First-principles data

| Compound | Symmetry | System | Method | Remark | Result |
|---|---|---|---|---|---|
| wurtzite AlN alloyed with Ca and Zr at 8.33% and 8.33% of the cation sites, respectively | - | (0001) growth plane, 0% biaxial strain, one quasi-random Al40Ca4Zr4N48 simulation cell, free of domain walls | r²SCAN | not checked against measurements | elastic stiffness constant C11 326 GPa; elastic stiffness constant C12 136 GPa; elastic stiffness constant C13 115 GPa; elastic stiffness constant C33 288 GPa; elastic stiffness constant C44 100 GPa |
| decomposition of adsorbed CH2C(CH2)NCCH2 to adsorbed CH2C(CH2)N and adsorbed CH2C on Al-terminated θ-CuAl2(001) | - | - | harmonic transition-state theory on RPBE//rev-vdW-DF2 | the surface itself rearranges | log10 of the forward rate coefficient in s⁻¹ at 200 °C 1.6; log10 of the forward rate coefficient in s⁻¹ at 300 °C 3.6; log10 of the forward rate coefficient in s⁻¹ at 400 °C 5.0; log10(k_rev/s⁻¹) at 300 °C, per site at unit coverages -2.5 |
| bare W(110) surface | - | reaction [C5H4N]* + Hf(OtBu)4 → OtBu* + [C5H4N]Hf(OtBu)3* (Hf(OtBu)4 = tetrakis(tert-butoxo)hafnium) at a full inhibitor layer of pyridine (bound by pyridine → C5H4N* + ½ H2; 4.7 per nm²), less one molecule per cell,, 10 Pa gas pressure, 1.48 nm² cell | transition-state theory on rev-vdW-DF2//r2SCAN+rVV10 | not checked against measurements; from a constrained structure, not a true saddle; with estimated vibrations | base-10 logarithm of the unimolecular rate constant from the adsorbed state in s⁻¹ at 250 °C -29.2 |
| aqueous species Cu(C6H5O)(H2O)5⁺ | - | octahedral, doublet, ligand bound by 1 phenolic O; ligand, in any protonation state: phenolate | B3LYP-D4/C-PCM with 12 explicit outer waters | - | mean bond length from Cu to the ligand's phenolic O 1.979 Å; average copper–water bond length 2.212 angstrom; number of H-bonds donated to outer-shell waters 10; number of hydrogen bonds donated to the solute by outer-shell water molecules 5 |
| dried amorphous SiO2, with strained, exposed Si and 1.4 free OH per nm² | - | reaction HfCl4 → HfCl3* + Cl* at a full inhibitor layer of butanethiol (bound by BuSH → C4H9S* + H*; 0.7 per nm²), 1.45 nm² cell, gas at 10 Pa | transition-state theory on ωB97M-V//r2SCAN+rVV10 | not checked against measurements; from a constrained structure, not a true saddle; one patch of a glass that a learned potential made; the slab has a lower form; with estimated vibrations | base-10 logarithm of the unimolecular rate constant from the adsorbed state in s⁻¹ at 250 °C 10.7 |
| Ru | P63/mmc | freestanding 0.7-nm-thick (10-10)-oriented thin film, [1-210] transport at 300 K, ordered fluorine adlayer of 8.7 atoms per nm² on top of a slab of 6 atomic layers, each face cut at a plane of ruthenium 0.78 Å above the next plane | r²SCAN | not checked against measurements; magnetic here, unlike the bulk, perhaps spuriously; functionals differ widely on its moments | ballistic conductance normalised to width 12.5 G₀/nm; Sharvin conductance per unit area 1.38 ×10¹⁵ S/m²; specific ballistic conductance (G/A) divided by its bulk value 0.944; electrical conductivity normalized to the bulk value for the same constant relaxation time 0.681; percentage of ballistic conductance carried by majority-spin electrons 50 %; ballistic conductance ratio G/G_clean (same crystallographic direction) 0.848 |
| an O vacancy near the interface of SiO2 on 4H-SiC(1-100) | - | 5.5 Å into the amorphous SiO2 from interface 2, at a site bonded to 2 Si | HSE06 | one site in one model; a metastable level; this method missed its lab check | E_opt(+2 → +1) above E_V of 4H-SiC 3.01 eV; reorganization energy in the final charge state, q = +2 → +1 1.91 eV; mass-weighted structural difference between the equilibrium geometries in charge states +2 and +1 2.6 amu^½ Å |
| 8-formula-unit anatase TiO2 cell containing 2 Ta_Ti and 2 N_O | - | lowest-energy configuration found, relaxed to zero stress, space group P2221, parent anatase axes with a ≤ b, single domain at 0 K and constant strain | PBEsol | the same calculation in r2SCAN+rVV10 missed its lab check | smallest principal component of the static permittivity tensor 28.3; middle principal value of the diagonalised static permittivity tensor 64.9; largest eigenvalue of the static dielectric tensor 70.1 |
| melt-quenched amorphous InGaZnO4 (quench rate 270 K/ps) | - | Zn atom (bonded to 4 O at 1.90 to 2.19 Å), non-defective cell, melt-quench realization 5 | r²SCAN | such values missed their lab check; a learned potential made the glass | ⁶⁷Zn quadrupolar coupling constant C_Q -31.6 MHz; asymmetry η_Q of the quadrupole coupling tensor 0.72 |
| amorphous 1:3:2 indium-gallium-zinc oxide | - | O atom (bonded to 1 In and 2 Ga at 1.85 to 2.22 Å), non-defective cell, melt-quench realization 2 | r²SCAN | such values missed their lab check; a learned potential made the glass | NQCC C_Q for ¹⁷O 4.93 MHz; asymmetry η_Q of the quadrupole coupling tensor 0.74 |
| the gas-phase dissociative ionization e⁻ + WEtF5 → WF5⁺ + C2H5 + 2 e⁻ | - | - | B2GP-PLYP-D3(BJ)//ωB97X-D3(BJ) | not checked against measurements | thermodynamic threshold energy at 0 K 10.97 eV |
| gas-phase dissociative electron attachment e⁻ + Htfac → tfac + H⁻ | - | parent molecule: trifluoroacetylacetone (enol), tfac: the neutral radical of the trifluoroacetylacetonato ligand | ωB97M-V//ωB97X-D3(BJ) | not checked against measurements | thermodynamic threshold energy at 0 K 3.30 eV |
| Ta2O5 (amorphous) | - | reaction Ta-O + NH3 → Ta-NH2 + H-O of one molecule with one Ta-O bond, average of 3 typical bonds | r2SCAN on r2SCAN+rVV10 geometries | the same calculation in r2SCAN+rVV10 missed its lab check on reaction energies; a learned potential made the glass; the search is unsure in glasses with a metal; at some sites the attacked bond doesn't fully break | reaction energy ΔE referenced to the isolated molecule and the bare glass, negative if favorable 1.43 eV |
| Ir | Fm-3m | - | r²SCAN | not checked against measurements | E_f(V_Ir + Ir_i) at infinite separation 10.35 eV |
| alpha-quartz GeO2 | - | fluorine replacing oxygen (F(O)) | r2SCAN with HSE06 band edges | this method missed its lab check | maximum stable charge state, q_max 1 e; lowest stable charge state -1 e |
| a shorted capacitor of wurtzite Al0.67Sc0.33N (0001) between Ti-ended TiN(111) electrodes | - | 8 cation planes thick, ordered alloy with zigzag chains of the rarer cation, rock-salt TiN strained to fit the film, single domain, with 1/3 N added for each outermost cation at its top interface, at the top electrode | PBEsol on r2SCAN+rVV10 geometries | the same calculation in r2SCAN+rVV10 missed its lab check; the electrode is strained by up to 5.6%; an interface reacted; carriers spilled into the film in r2SCAN+rVV10, so barriers and fields reflect a pinned band edge, not the interface; includes any change in the interface's bonding | Δφ_Bn on switching P from pointing toward the electrode to pointing away from it -1.77 eV |
| water attack on Si(OCH2CH3)3-OCH2CH3 with Si–O bond rupture under aqueous conditions | - | associative mechanism, in pure water, 3 extra water molecules treated explicitly | r2SCAN-D4/SMD//B3LYP-D4 | this method missed its lab check; in ωB97M-V/SMD it lies below a neighboring minimum, so is no barrier from that side | TS2 free energy vs. free reactants (2 H transfers, 25 °C) 78.6 kJ mol⁻¹; Gibbs free energy of the third transition state (Si–O cleavage with 2 H transfers) relative to the separated reactants at 25 °C 78.4 kJ mol⁻¹ |
| anatase (TiO2)_8 containing 1 substitutional Zr at Ti positions | - | P-42m phase, no external stress | r2SCAN+rVV10 | not checked against measurements | mean distance between titanium and its coordinating neighbours 1.949 angstrom; effective co-ordination number of titanium 5.9; mean distance between zirconium and its coordinating neighbours 2.060 angstrom; effective co-ordination number of zirconium 5.9 |
| amorphous 3:1:1 indium-gallium-zinc oxide | - | O atom (bonded to 2 Ga and 1 Zn; 3.25 Å from the defect) at interstitial H (charge -1; as a hydroxyl; nearest metals In at 2.6 Å, In at 2.6 Å, In at 3.2 Å, Ga at 3.3 Å and Zn at 3.7 Å) | LAK on r2SCAN geometries | such values missed their lab check; a learned potential made the glass; metals trap two of the electrons, and in HSE06 such forms are almost never as stable as charge +1 | NQCC C_Q for ¹⁷O 4.39 MHz |
| gaseous SiHFBrI | - | name: bromofluoroiodosilane | r2SCAN-D4//ωB97X-D3(BJ) | this method's mean absolute error is over its lab check's limit | vertical ionization energy 9.90 eV |
| Kr–Bi pair (neutral atoms, isolated) | - | lowest-energy state found, with respect to the isolated atoms | scalar-relativistic r2SCAN | not checked against measurements | pair interaction energy at an interatomic distance of 0.35 Å 10197.0 eV; pair interaction energy at an interatomic distance of 0.4 Å 7048.8 eV; pair interaction energy at an interatomic distance of 0.45 Å 4964.5 eV; pair interaction energy at an interatomic distance of 0.5 Å 3548.1 eV; pair interaction energy at an interatomic distance of 0.6 Å 1943.2 eV; pair interaction energy at an interatomic distance of 0.7 Å 1147.8 eV |
| bcc Mo(110) / 9 atomic planes of O-terminated monoclinic MoO2(010) / hcp Ru(0001) junction | - | stacking sequence from the bottom, 23:6:27 surface-cell match, coherency strain at most 4%, relative azimuthal rotation of close-packed rows between neighbours 5° then 24° | r2SCAN + Landauer transport | this method missed its lab check on sharp joins of pure metals; an idealized interface; a layer is distorted or partly rebuilt; a lower structure may exist | areal resistance 4.18 fΩ m²; electron reflection coefficient R (mean), bottom Mo side incidence 82.0 %; mean electron reflectance for downward incidence from the upper Ru 88.1 %; Landauer–Büttiker conductance per unit area 0.2033 ×10¹⁵ S/m² |
| gas-phase electron-impact dissociative ionization TaHF3 + e⁻ → F⁺ + TaHF2 + 2e⁻ | - | - | PBE0-D3(BJ)//ωB97X-D3(BJ) | not checked against measurements; a ground state's spin is unsure | thermodynamic threshold energy at 0 K 23.31 eV |
| amorphous 1:1:2 indium-gallium-zinc oxide | - | Zn atom (bonded to 3 O; to 4 O without the defect; 2.57 Å from the defect) at an O vacancy holding one H (charge -1; as H on metal; the missing O was bonded to 2 In and 2 Zn; nearest metals In at 1.7 Å, Zn at 1.9 Å, Zn at 2.0 Å, Zn at 2.6 Å and Zn at 3.3 Å) | r²SCAN | not checked against measurements; a learned potential made the glass; it may ionize in a larger cell; metals trap two of the electrons, and in HSE06 such forms are almost never as stable as charge +1; includes a lasting rearrangement of the glass; without the cell's charged background, about 0.2 eV higher per unit of positive charge; with the core hole its sign may differ | initial-state chemical shift of the Zn 1s binding energy from its mean in the defect-free film 0.67 eV; change in the atom's initial-state Zn 1s binding energy on introducing the defect 1.00 eV |